Calculations on a pair made of an Al-on-Ga substitution and an interstitial Be atom (Al_Ga–Be_i) in GaN (gallium nitride) (charge +2, atom: Al with 4 N at 1.83 to 1.95 Å and 1 Be at 2.24 Å, part of the defect) with PBEsol ΔSCF on r²SCAN geometries (remark: such values missed their lab check, which had only other elements) yield an Al 2p core-level binding energy shift relative to substitutional Al on the Ga site in charge state 0 of 1.12 eV.
With HSE06 ΔSCF, we obtain for an Al atom (bonded to 4 O at 1.72 to 1.84 Å; bonded to the added O; 1.0 Å into the amorphous Al2O3 from the interface) at an As dangling bond (backed by one Al, one Ga and one In) with O in place of the As (charge 0; 0.7 Å into the In0.5Ga0.5As from the interface) in a stack of As-terminated In0.5Ga0.5As(001) capped with Al2O3 (remark: atoms' shifts narrowly missed their lab check; one small model of the interface; the alloy is an ordered stand-in; the frozen core made Al's shifts 12% off in test molecules) an Al 2p chemical shift relative to the same atom in the absence of the defect of -0.21 eV.